1. LiNi2Ga (space group I4/mmm, tetragonal): PBE bulk elastic modulus 122 GPa
2. PbICl (lead chloride iodide) (space group P-62m, hexagonal): r2SCAN+rVV10 bulk elastic modulus 37 GPa
3. CrMnP8 (space group P1, triclinic): r2SCAN+rVV10 bulk elastic modulus 127 GPa
4. LuNiGe2 (space group Immm, orthorhombic): r2SCAN bulk elastic modulus 117 GPa